DFT results

Crystal, Case, Method, Remark, "Cu 2p3/2 core-level binding energy (CLBE, Fermi-level reference, aligned to one measured peak) [eV]", Cu 2p3/2 binding energy shift relative to the substrate peak [eV]
pristine copper (100) substrate, "surface Cu atom (bonded to 8 Cu, and to C of the adsorbate; 0.1 Å above the adsorbate-free surface's top heavy atom; one of 3 alike) beside the adsorbed product of the step CoCp(CO)2 → Co(C5H5)(CO)* + CO*, 0.99 nm⁻² coverage", RPBE ΔSCF on r²SCAN+rVV10 geometries, "its lab check passed, but had no case like this; the product may have lower forms", 932.87, 0.06